Calculated properties

At the DFT (PBEsol) level, tetragonal Ti2Cr in I4/mmm shows a lowest optical-branch frequency at the BZ center (negative for an imaginary mode) of 153.6 cm⁻¹. According to DFT (PBEsol), hexagonal La3Rh2NiSn3 in P-62m has a lowest optical-branch frequency at the BZ center (negative for an imaginary mode) of 84.96 cm⁻¹.